With rev-vdW-DF2//r2SCAN+rVV10, we obtain for the reaction [C2H3O2]* + Ru(PhEt)(Et-chd) → [C2H3O2]Ru(PhEt)* + Et-chd (Ru(PhEt)(Et-chd) = (1-ethyl-1,4-cyclohexadiene)(ethylbenzene)ruthenium) at a full inhibitor layer of acetic acid (bound by AcOH + OH* → C2H3O2* + H2O; 3.4 per nm²), less one molecule per cell, on amorphous SiO$_{2}$ surface bearing 4.1 OH groups per nm² (1.45 nm² periodic slab model) (remark: not checked against measurements; from a constrained structure, not a true saddle; one patch of a glass that a learned potential made; the products lie above the transition state; the slab has a lower form) a transition-state energy relative to the separated reactants of 1.71 eV.
Calculations on Si on Y's site next to a vacancy of Y in cubic Y2O3 (Ia-3) (charge -2, C1 symmetry, local vibrational mode: the highest of 4, mainly a stretch of O-Si) with r²SCAN (remark: its lab check passed, but had no case like this) yield a harmonic vibrational frequency shift on substituting ³⁰Si for the defect's ²⁸Si of -12.7 cm⁻¹ and a ¹⁶O → ¹⁸O isotope shift of the harmonic frequency for an O atom 1.64 Å from the defect Si atom of -23.6 cm⁻¹.
With r²SCAN, we obtain for (Al, Ta) co-doped monoclinic ZrO$_{2}$ (P21/c) with 12.5% Al and 12.5% Ta on the cation sites (zero stress, one Zr$_{24}$Al$_{4}$Ta$_{4}$O$_{64}$ special quasirandom structure (SQS)) (remark: not checked against measurements) an ε$_{∞}$ (mean) of 4.78.
With r2SCAN+rVV10, we obtain for a coherently strained Ag monolayer on W(110) (remark: the clean slab's structure differs between functionals; the added element's arrangement is assumed) a d-band center position of Ag in the first atomic layer, with E$_{F}$ as zero of -4.52 eV.
With LDA on r2SCAN+rVV10 geometries, we obtain for 180° domain wall on (010) in ferroelectric orthorhombic Pca2_1 HfO$_{2}$ with Ti substituted for Hf at the wall (locally Pbca wall with tetragonal-mode reversal but no polar-layer shift, one q = 0 defect per 53 Å² of wall, located at (0, 0, 0) in the non-polar parent cell) (remark: not checked against measurements) a defect binding energy at the domain wall, where positive values favour binding of 0.007 eV and an abs(ΔE) between the two domains of 0.000 eV.
Calculations on the reaction of [Cr(H$_{2}$O)$_{6}$]³⁺ with H$_{2}$PO$_{4}$⁻ in water to give [Cr(H$_{2}$PO$_{4}$)(H$_{2}$O)$_{5}$]²⁺ and H$_{2}$O (ligand, in any protonation state: phosphate) with LC-ωPBE-D3(BJ)/SMD//B3LYP-D4 with no outer waters (remark: the same calculation in ωB97M-V/SMD missed its lab check; the method's mean absolute error on like measurements is 8.8 log units) yield a log K for binding at 25 °C of 11.4.
Calculations on interstitial H near the interface of amorphous HfO2 on amorphous SiO2 (3.8 Å into the amorphous HfO2 from interface 1, bonded to 1 O at charge +1, bonded to 3 Hf at charge -1) with HSE (remark: one site in one model; this method missed its lab check) yield a (+1/-1) charge transition level above the VBM of amorphous HfO$_{2}$ of 3.94 eV, an E$_{CBM}$(a-HfO$_{2}$) − ε(+1/-1) of 1.61 eV, a (+1/-1) charge transition level above the VBM of amorphous SiO$_{2}$ of 4.71 eV and an E$_{CBM}$(a-SiO$_{2}$) − ε(+1/-1) of 2.76 eV.
With r2SCAN on r2SCAN+rVV10 geometries, we obtain for a free-standing (100) film of 6 cation layers cut from rutile (P42/mnm) TiO2 (2×2 cell, with 5 H2O taken up on each face per 54 Å² cell) (remark: not checked against measurements; some molecules are loosely bound and turn easily; sensitive to the arrangement of H) a magnitude of the vacuum-level step across the film of 0.01 eV.
Calculations on the Mo(110) surface reaction step Al(CH$_{3}$)$_{3}$(s) + MoO$_{2}$I$_{2}$(s) → Al(CH$_{3}$)$_{3}$I(s) + MoO$_{2}$I(s), with (s) denoting an adsorbed surface species with harmonic transition-state theory on optB88-vdW//rev-vdW-DF2 (remark: the same calculation in rev-vdW-DF2 missed its lab check on barriers; close to its periodic image, so may depend on the cell's size; only an estimate, as no saddle converged) yield a log₁₀(k$_{1}$/s⁻¹), forward step, per site with θ = 1 for each adsorbed reactant, T = 200 °C of 0.9, a log₁₀(k$_{1}$/s⁻¹), forward step, per site with θ = 1 for each adsorbed reactant, T = 300 °C of 3.1 and a log₁₀(k$_{1}$/s⁻¹), forward step, per site with θ = 1 for each adsorbed reactant, T = 400 °C of 4.7.
With LAK, we obtain for ZrMoP (No. 189) (at the r2SCAN equilibrium geometry) a mean Fermi velocity v$_{F}$ of 3.45 ×10⁵ m/s.
With HSE, we obtain for boron atom replacing tellurium in a free-standing 2H-MoTe$_{2}$ monolayer (remark: such values missed their lab check) a (+/0) thermodynamic transition level above the valence band edge of -0.01 eV, a (+/0) thermodynamic transition level below the conduction band edge of 1.58 eV, a (+1/0) charge transition level relative to the vacuum level of -5.23 eV, a (0/-) thermodynamic transition level above the valence band edge of 0.65 eV, a (0/-) thermodynamic transition level below the conduction band edge of 0.92 eV and a (0/-1) charge transition level relative to the vacuum level of -4.57 eV.
Calculations on an isolated Mg⁰–Cl⁰ atom pair (lowest unrestricted SCF solution located) with scalar-relativistic r2SCAN yield a difference between the numbers of majority- and minority-spin electrons at 0.4 Å of 3, a difference between the numbers of majority- and minority-spin electrons at 0.45 Å of 1, a difference between the numbers of majority- and minority-spin electrons at 0.5 Å of 1, a difference between the numbers of majority- and minority-spin electrons at 0.6 Å of 1, a difference between the numbers of majority- and minority-spin electrons at 0.7 Å of 1 and a difference between the numbers of majority- and minority-spin electrons at 0.8 Å of 1.
With r2SCAN-D4/SMD//B3LYP-D4, we obtain for Si-Ge bond breaking by HF(aq) plus H$_{3}$O⁺(aq) in SiGe modeled as a Si(GeH$_{3}$)(OH)$_{2}$-GeH$_{3}$ cluster (reactants plus 3 explicit H2O, preformed etchant complex conc. 1 M, associative mechanism) (remark: this method missed its lab check; ωB97M-V's barriers for Ge and SiGe are far above those from measured etch rates) a maximum Gibbs energy rise from the reactants or any minimum to a later transition state at 25 °C of 73.5 kJ mol⁻¹ and a log₁₀(k$_{TST}$/s⁻¹) per bond (25 °C, [preassociated etchant] = 1 M) of -0.1.
With LAK on r2SCAN geometries, we obtain for an O atom (bonded to 4 In; 3.93 Å from the defect) at interstitial H (charge +1; as a hydroxyl; nearest metals In at 2.6 Å, In at 2.7 Å, Zn at 2.9 Å, In at 2.9 Å and In at 3.1 Å) in In-Ga-Zn oxide (amorphous, 3:1:1 metal atomic ratio) (remark: such values missed their lab check; a learned potential made the glass) a ¹⁷O quadrupole coupling constant (C_Q) of 2.12 MHz.
With transition-state theory on optB88-vdW//r2SCAN+rVV10 (no better than guessing on published processes), we obtain for the initial uptake of tetrakis(dimethylamido)hafnium after the inhibitor 3-hexyne (100 Pa; a layer with a one-molecule gap in each cell wherever it stays) on bare C54-TiSi2(001) versus amorphous HfO2 with 6.7 OH per nm² (precursor at 10 Pa) (remark: r2SCAN+rVV10 missed its lab check on sticking probabilities; first steps on ideal surfaces, not a film's selectivity; one patch of a glass that a learned potential made; the slab has a lower form; this approach missed its lab check on selectivity; uptake on TiSi2(001) is rough) a lg of the uptake rate on TiSi$_{2}$(001) relative to that on HfO$_{2}$, at 250 °C of -4.8 and a lg of the uptake rate on TiSi$_{2}$(001) relative to that on HfO$_{2}$, at 350 °C of -5.8.
With r2SCAN-D4/SMD//B3LYP-D4, we obtain for the aqueous cleavage of the Zn-O bond of Zn(OH)(H2O)2-OSn(OH)3 (a cluster model of an oxide of In, Ga, Zn or Sn, such as IGZO or ITO) by oxalic acid (microsolvated by 3 extra waters, 1 mol/L etchant, metal binds the entering ligand first) (remark: this method missed its lab check; the change with temperature is unreliable; the vibrations don't confirm a saddle; the metal has fewer neighbors than in many solids, so may react far more easily than its film; the metal may hold too few waters; ωB97M-V's barriers on metals are below measured ones; forms with a further bridge, which can be much lower, were left out) a log10 k (Eyring, per bond, k in s⁻¹, 80 °C, 1 M etchant) of 5.6.
Calculations on aqueous [Ru(NO2)(H2O)5]²⁺ (octahedral, doublet, ligand bound by 1 N; ligand, in any protonation state: nitrite) with B3LYP-D4/C-PCM with no outer waters yield a highest ν$_{harm}$ of 3794 cm⁻¹.
With r2SCAN+rVV10//rev-vdW-DF2, we obtain for CH$_{3}$ on the Hf/N-terminated (100) surface of HfN (remark: the same calculation in rev-vdW-DF2 missed its lab check on binding energies; the program warned about an electronic state) a harmonic Gibbs free energy of adsorption at 10 Pa and 200 °C of -1.44 eV, a harmonic Gibbs free energy of adsorption at 10 Pa and 300 °C of -1.22 eV and a harmonic Gibbs free energy of adsorption at 10 Pa and 400 °C of -1.01 eV.
With r2SCAN+rVV10, we obtain for an unsupported (101) nanosheet comprising 8 cationic layers of orthorhombic Pca21-Hf$_{0.5}$Zr$_{0.5}$O$_{2}$ (1:1 replacement of O with NH on both faces, 3 per face per 37 Å² cell, Hf and Zr occupying alternate planes, polar along c) (remark: not checked against measurements; it may have no barrier to the lower form; sensitive to the arrangement of H; only metastable) a vacuum level difference between the polar faces (positive minus negative) of -1.83 eV and a change in ionization potential relative to the bare film (from the bulk VBM, averaged over both surfaces) of -0.63 eV.
Calculations on Ca$_{2}$Cu$_{2}$Ga (No. 71) (r2SCAN-relaxed structure, a < b < c) with r²SCAN yield an areal ballistic conductance for transport normal to the (001) plane of 0.222 ×10¹⁵ S/m², an areal ballistic conductance for transport normal to the (100) plane of 0.557 ×10¹⁵ S/m², an areal ballistic conductance for transport normal to the (010) plane of 0.439 ×10¹⁵ S/m², an areal ballistic conductance for transport normal to the (110) plane of 0.563 ×10¹⁵ S/m², an areal ballistic conductance for transport normal to the (101) plane of 0.532 ×10¹⁵ S/m² and an areal ballistic conductance for transport normal to the (011) plane of 0.393 ×10¹⁵ S/m².
Calculations on Zr$_{2}$Ga$_{3}$ (No. 43) (r²SCAN geometry, c < a < b setting) with LAK + Boltzmann transport with a constant mean free path (remark: the same calculation in r2SCAN missed its lab check) yield an ordinary low-field Hall coefficient R$_{H}$ for B ∥ a at 295 K (negative for electrons) of 3.27 ×10⁻¹⁰ m³/C, a normal Hall coefficient at 295 K (low field along b, negative for n-type conduction) of 1.29 ×10⁻¹⁰ m³/C, an ordinary weak-field Hall coefficient at 295 K with the field along the c axis (negative for electron-like carriers) of 9.06 ×10⁻¹⁰ m³/C and an orientationally averaged weak-field ordinary Hall coefficient at 295 K of 4.54 ×10⁻¹⁰ m³/C.
Calculations on LaRhSi$_{3}$ (No. 107) (at the r2SCAN equilibrium geometry) with r2SCAN+SOC + Boltzmann transport with a constant mean free path (remark: not checked against measurements) yield a transverse orbital magnetoresistance Δρ/ρ at Bλ = 100 T nm (averaged over three axes) of 0.84 %, a transverse orbital magnetoresistance Δρ/ρ at Bλ = 1000 T nm (averaged over three axes) of 31 %, an ordinary (orbital) longitudinal magnetoresistance averaged over three axes at a field–mean-free-path product of 100 T nm of 0.38 % and an ordinary (orbital) longitudinal magnetoresistance averaged over three axes at a field–mean-free-path product of 1000 T nm of 13 %.
With PBEsol ΔSCF on r2SCAN+rVV10 geometries, we obtain for a surface Rh atom (bonded to 9 Rh, and to Ru of the adsorbate; level with the adsorbate-free surface's top heavy atom; one of 2 alike) beside intact adsorbed Ru(EtCp)2 on clean Rh(111) (adsorbed at an areal density of 1.01/nm²) (remark: its lab check passed, but had no case like this; partly dissociated, with a bond stretched by over 18%) a Rh 3d5/2 core-electron binding energy (CEBE) from E$_{F}$ on a scale anchored to one measured line of 306.91 eV and a XPS chemical shift of Rh 3d5/2 from the substrate component of -0.31 eV.
With rev-vdW-DF2//r2SCAN+rVV10, we obtain for Si(100)-(2×1) with one OH and one H on each dimer (OH all on the same side of the row) and adsorbed NH$_{2}$ (coverage 0.85 per nm², reacted: its N on 2 Si, inserted into a surface bond, and in the surface 1 Si-Si bond opened) (remark: not checked against measurements; electrons probably enter the slab's conduction band, so it's sensitive to the cell and method; other products may be lower) a reactive adsorption energy relative to the gas-phase molecule (negative = exothermic) of -2.51 eV.
Calculations on an O atom (bonded to 1 H at 0.99 Å, 1 Ga at 2.08 Å, 1 In at 2.27 Å and 1 Hf at 2.33 Å; bonded to the added H; 2.0 Å into the amorphous In3GaZn2O8 from the interface) at N on O's site with added H (charge +3; spin moment 1 μB; 1.8 Å into the amorphous In3GaZn2O8 from the interface) in a stack of amorphous In$_{3}$GaZn$_{2}$O$_{8}$ capped with amorphous HfO$_{2}$ with HSE06 ΔSCF (remark: atoms' shifts narrowly missed their lab check; one small model of the interface; the mean of any spin-split line; includes a wider rearrangement of the stack; atoms move off their sites; a lower structure may be missing) yield an O 1s XPS peak shift toward higher binding energy from the average position inside the amorphous In$_{3}$GaZn$_{2}$O$_{8}$ before the defect is introduced of 2.09 eV.
With PBEsol on rescaled r2SCAN geometries, we obtain for a suspended 1.19 nm diameter [100]-oriented nanowire of nickel monosilicide (No. 62) (48-atom Ni$_{24}$Si$_{24}$ repeat unit, axial transport at 300 K) (remark: not checked against measurements) a ballistic conductance G$_{b}$ of 4.41 G₀, a ballistic conductance normalised to cross-sectional area of 0.307 ×10¹⁵ S/m², a (G$_{bal}$/A)/(G$_{bal}$/A)_bulk of 0.470 and a CRTA conductivity divided by the bulk value at identical τ of 0.196.
With DFT-LDA, we obtain for layered hexagonal (held flat) AlN with Mg on 12.5% of the cation sites and Mo on 4.17% of the cation sites (stress-free, one quasi-random Al40Mg6Mo2N48 cell) (remark: not checked against measurements) an a of 3.313 Å and a c-axis lattice parameter of 4.159 Å.
With ωB97M-V//ωB97X-D3(BJ), we obtain for the gas-phase ligand exchange Ir(acac)(cod) + Si2H6 → IrH(cod) + CH3C(O)CHC(CH3)OSiH2SiH3 (acac: acetylacetonate, cod: 1,5-cyclooctadiene) (remark: not checked against measurements) a relative enthalpy ΔH of the singlet TS in step 1 of 2 at 298 K (separated reactants as zero) of 10.7 kJ mol⁻¹.
Calculations on a Xe atom (no bond to the surface) of reacted XeF2 (split into Xe (with no bond to the surface) and 2 × F (on Ge)) on clean Ge(100)-p(2×2) surface with asymmetric dimers (adsorbed at an areal density of 0.78/nm²) with PBEsol ΔSCF on r2SCAN+rVV10 geometries (remark: its lab check passed, but had no case like this; other products may be lower) yield a binding energy E$_{b}$ of the xenon 3d5/2 level with respect to the vacuum level of the surface without adsorbates (calibrated to one measured line) of 675.07 eV.
Calculations on Pt_2 cluster adsorbed on Ta(110) (most favorable adsorption geometry found, cluster unreacted with the surface) with GGA-PBEsol (remark: the same calculation in r2SCAN+rVV10 missed its lab check; the program warned about an electronic state) yield an E$_{b}$ = (E$_{slab}$ + n E$_{atom}$ − E$_{cluster}$/slab)/n of 7.62 eV.
Calculations on a surface C atom (bonded to 3 C; level with the surface's top heavy atom; one of 16 alike) of bare diamond(100), with symmetric dimers (2×1) with r2SCAN ΔSCF on r2SCAN+rVV10 geometries yield an initial-state component of the C 1s binding energy shift with respect to the substrate line of -0.77 eV.
With r2SCAN with semicore states, we obtain for a Ga atom (bonded to 4 O at 1.82 to 1.88 Å) (the lower in coupling of 2 such) in amorphous Ga-Zn-O with Ga:Zn = 5:1 (defect-free, melt-quenched sample 1) (remark: such values missed their lab check; a learned potential made the glass) a C_Q(⁷¹Ga) of 12.1 MHz.